Compound & Symmetry & Theory & Calculated band gap [eV] \\
\hline
tetragonal YGe$_2$TaO$_8$ & No. 82 & HSE06 & 5.09 \\
tetragonal Sc$_4$YN$_5$ & No. 87 & HSE06 & 0.99 \\